Simulation summary

[a collision-limit estimate on PBE0-D3(BJ)] gas-phase reaction Al(NH2)(NMe2)2 → Al(NMe2)2 + NH2 (remark: not checked against measurements): log10 k_∞ (s⁻¹), upper bound, 200 °C = -28.7, log10 k_∞ (s⁻¹), upper bound, 300 °C = -20.5, log10 k_∞ (s⁻¹), upper bound, 400 °C = -14.8